Simulation summary

crystal  symmetry  case  functional  total (electronic + ionic) dielectric constant passed to AMSET  ħω_po [meV]
tetragonal Ga2SSi  I-42d, no. 122  temperature: 900, bands: hse06, carriers: holes, doping: 19  phonons at Γ and the response to a field (r²SCAN)  13.9  36
monoclinic As4Ga2Sr3  C2/c, no. 15  -  phonons at Γ and the response to a field (r²SCAN+rVV10)  17.0  22
monoclinic MgO4Te  P2/c, no. 13  temperature: 900, bands: hse06, carriers: holes, doping: 19  phonons at Γ and the response to a field (r²SCAN+rVV10)  9.6  73
tetragonal CdP2  I4122, no. 98  -  phonons at Γ and the response to a field (r²SCAN+rVV10)  13.3  19
rhombohedral InNaSe2  R-3m, no. 166  temperature: 300, carriers: electrons, doping: 19  phonons at Γ and the response to a field (r²SCAN+rVV10)  15.3  27
orthorhombic GaNO2Zn2  Cmc21, no. 36  -  phonons at Γ and the response to a field (r²SCAN)  9.8  69
SiSe2  P42/nmc  temperature: 300, carriers: holes, doping: 19  phonons at Γ and the response to a field (r²SCAN+rVV10)  8.2  42
Li3Sb  P63/mmc  -  phonons at Γ and the response to a field (r²SCAN+rVV10)  11.3  36